Within PBEsol, a N-for-O substitution (N$_{O}$) (site 2 of 4) in Mg$_{6}$ZnO$_{7}$ (R$\bar{3}$m) (dopant: N, 14.3%) is found to have a lattice parameter a of 2.982 Å, a c-axis lattice parameter of 52.11 Å, a ⟨d⟩ from the doped site to its 6 NNs of 2.202 Å and a change in cell volume per atom of 1.774 %.
Within PBE, rhombohedral perovskite KNbO$_{3}$ is found to have a lattice parameter a of 5.735 Å and a c-axis lattice parameter of 7.059 Å.
Mn substituting for Ni in PtNiAl3 (P3m1) (1 in 6) was studied in r2SCAN, where its density of states within about 0.4 eV of the Fermi energy equals 0.257 states/eV per atom, its degree of spin polarisation around E$_{F}$ equals -14.77 %, its total spin moment per cell equals 3.353 μ_B and its maximum site-projected spin moment equals 3.352 μ_B.
A 2D sheet of WSTe (R3m) (1-layer) was studied in SevenNet-0+D3(BJ) (machine-learned potential), where its cleavage energy E$_{cl}$ equals 0.65 J m-2.
ScInSiGeO$_{7}$ (P1) was studied in PBEsol, where its heat of formation equals -2.46 eV atom⁻¹.
Within PBE+D3(BJ), ZnSnAsSb (R3m) (remark: doubtful: it includes the strain energy of another functional's geometry) is found to have a heat of formation of -0.03 eV atom⁻¹.
The (010) face of HfTiMo$_{2}$C$_{4}$ (C2/m) (7.8 Å thick film) was studied in PBE, where its E$_{surf}$ equals 2.95 J m-2.
Within r2SCAN, a Nb-for-Ti substitution (Nb$_{Ti}$) in a sheet of Ti$_{3}$SnS$_{8}$ (site fraction 1/9) is found to have a lattice parameter a of 7.040 Å, a distance between the outermost atomic planes of 2.858 Å, a ⟨d⟩ from the doped site to its 6 NNs of 2.470 Å and a per-atom area change ΔA/A$_{0}$ of 0.916 %.
A 2D sheet of MoVS$_{4}$ (Pmma) (1-layer) was studied in PBE+D3(BJ), where its cleavage energy E$_{cl}$ equals 0.58 J m-2.
Within PBEsol, an I-for-S substitution (I$_{S}$) in Ge$_{2}$STe (Cm) ((100) biaxial strain ε = -2% ({0001} in hexagonal indices), substitution fraction 1/9) is found to have a lattice parameter a of 7.457 Å, a b-axis lattice constant of 3.902 Å, a c-axis lattice parameter of 6.664 Å, a ⟨d⟩ from the doped site to its 3 NNs of 2.946 Å and a change in cell volume per atom of 2.941 %.
Within PBEsol, the (100) surface of NiCu6 (C2/m) (12.4 Å film) is found to have a density of states within about 0.2 eV of the Fermi energy of 0.434 states/eV per atom.
A Br-for-Te substitution (Br$_{Te}$) (next to 1 Bi and 2 Sb) in BiSbSeTe$_{2}$ (C2/m) (dopant: Br, 25%) was studied in rev-vdW-DF2, where its calculated E$_{gap}$ (HOMO-LUMO) equals 0.000 eV.
Within LDA, a (001) film of SrSi2 (about 8 Å thick, with Pb for the outermost Si) is found to have an E$_{vac}$ − E$_{F}$ of 3.89 eV.
Within r2SCAN+D3(BJ)-ATM, Ru2Pt (Immm) is found to have a density of states within about 0.2 eV of the Fermi energy of 0.804 states/eV per atom and a mean Fermi velocity ⟨v$_{F}$⟩ of 4.903 10⁵ m/s.
The (001) face of FeB-type TiSi (4.9 Å thick film) was studied in PET-MAD-S 1.6 (machine-learned potential), where its E$_{surf}$ equals 2.52 J m-2.
SnSiGe$_{2}$ (P6$_{3}$mc) ((0001) biaxial strain ε$_{∥}$ = +0.8%, ordered-cell indexing) was studied in r2SCAN, where its density of states within about 0.4 eV of the Fermi energy equals 0.047 states/eV per atom.
WP (I4$_{1}$md) was studied in PBEsol, where its density of states within about 0.2 eV of the Fermi energy equals 0.528 states/eV per atom and its mean Fermi velocity ⟨v$_{F}$⟩ equals 4.803 10⁵ m/s.
A neutral Cl vacancy in rock-salt CsCl (Fm-3m) (32-atom cell, Cs-rich) was studied in PBE (remark: doubtful: it includes the strain energy of another functional's geometry), where its defect formation energy equals 0.42 eV.
The (110) face of TiNbSi$_{4}$ (F222) (4.1 Å thick film) was studied in PBE (remark: doubtful), where its density of states within about 0.2 eV of the Fermi energy equals 0.731 states/eV per atom.
Within Stillinger-Weber (force field), HgZn$_{7}$SeS$_{7}$ (Pm) is found to have a mean atomic volume of 20.9 A^3/atom.
Within MACE-MPA-0 (machine-learned potential), the (010) surface of FeB4 (Pnnm) (5.3 Å film) is found to have an E$_{surf}$ of 3.33 J m-2.
Within PBEsol, the (010) face of In$_{3}$GaN$_{4}$ (Cm) (6.9 Å thick film) is found to have an E$_{surf}$ of 1.42 J m-2.
Sb substituting for S (next to 3 Mo) in WMoS2Te2 (P3m1) (12.5% Sb) was studied in rev-vdW-DF2, where its lattice parameter a equals 3.373 Å, its c-axis lattice parameter equals 13.32 Å, its ⟨d⟩ from the doped site to its 3 NNs equals 2.737 Å and its change in cell volume per atom equals 1.802 %.
Co$_{2}$Ni$_{2}$HfZrSi$_{4}$ (C222) was studied in PBEsol, where its mean atomic volume equals 13.2 A^3/atom.
Within PBEsol, the (110) face of W$_{2}$MoSi$_{6}$ (I4/mmm) (6.8 Å thick film) is found to have an average distance from each atom to its closest neighbor of 2.538 Å, a film thickness t from the outermost nuclear positions of 4.623 Å and a shortest nearest-neighbor distance of 2.503 Å.
HfZrGeSiO$_{8}$ (I$\bar{4}$) was studied in PBEsol, where its bulk modulus equals 237 GPa.
A 2D sheet of VSnSe$_{4}$ (C2/m) (2-layer slab) was studied in PBE+D3(BJ), where its density of states within about 0.2 eV of the Fermi energy equals 0.482 states/eV per atom, its degree of spin polarisation around E$_{F}$ equals 53.63 % and its maximum site-projected spin moment equals 0.978 μ_B.
Within PBEsol, O3-NaScO$_{2}$ (R$\bar{3}$m) is found to have a calculated largest eigenvalue gap in the neighborhood of the Fermi level of 4.026 eV and a calculated E$_{gap}$ (HOMO-LUMO) of 4.026 eV.
The (111) face of Rh (Fm$\bar{3}$m) (8.8 Å thick film) was studied in vdW-DF-C09, where its E$_{surf}$ equals 2.82 J m-2.
HgZnSeTe (R3m) was studied in r2SCAN+D3(BJ), where its bulk modulus equals 52 GPa.
Within PBE, Sn substituting for In (next to 4 Au, 2 Hf, 4 In and 2 Zr) in HfZr3Au6In6 (I-42m) (16.7% Sn) is found to have a lattice parameter a of 6.059 Å, a c-axis lattice parameter of 17.88 Å, a ⟨d⟩ from the doped site to its 12 NNs of 3.115 Å and a change in cell volume per atom of 0.191 %.
Within PET-OMat-S (machine-learned potential), neutral interstitial Li (Li$_{i}$) in InGaPSb (Pmm2) (vs. pure elements, 32 atoms/cell) is found to have a defect formation energy of -0.57 eV.